First-principles data

According to revTPSS, a neutral O monovacancy (V_{O}) (site 1 of 2) in LuYO3 (space group R32) (30-atom cell, chemical potentials of the pure elements) (remark: doubtful: it includes the strain energy of another functional's geometry) has a formation energy of 6.64 eV.

At the rSCAN level, the (1 1 0) face of face-centered cubic Hf (9.4-Å-thick slab) shows a work function of 3.37 eV. In the lab, Hf (P63/mmc) shows a work function of 3.53 eV (thermal work function, thermionic).

At the r2SCAN level, an As atom occupying a S lattice site (As_{S}) in a sheet of SnTiSSe3 (1/6 substitution) (remark: doubtful: it includes the strain energy of another functional's geometry) shows a ΔE_sub of 1.11 eV.

According to LDA, the (1 1 0) face of TiN (6.0-Å-thick slab) has a density of states within about 0.2 eV of the Fermi energy of 0.556 states/eV per atom.